First-principles data

compound & symmetry & system & method & CBM depth below vacuum [eV] \\
\hline
(110) tetragonal TaScO₄ surface & I4₁md, no. 109 & 4.8 Å thick film & DFT (PBE) & 3.6 \\